Simulation summary

r²SCAN with HSE06 band edges gives the Cd2SeTe(001)–ScSn2 interface (remark: this method failed its lab check) an n-type Schottky barrier of -0.15 eV and a p-type Schottky barrier of 1.25 eV. DFT-r2SCAN predicts that Sc in place of Ti at the interface of TiSi(111) on Si(001) (1.12×10¹⁴ per cm²) (remark: an idealized interface; this method failed its lab check) has a dopant energy at the interface relative to that in bulk TiSi of -0.70 eV and a dopant-induced shift of the electron Schottky barrier of 0.01 eV. DFT-r2SCAN predicts that the interface between crystalline TiW and a-HfO2 (remark: a learned potential made the glass) has a vacuum work function of the separated metal slab of 4.524 eV and an unrelaxed W_sep of 4.008 J/m2. r²SCAN+rVV10 predicts that BaPdS2(110) on cubic CdSe(110) has a work of separation of 0.54 J/m2, a d_min (film–substrate) of 2.60 Å and a potential step due to the interface dipole of -1.84 eV.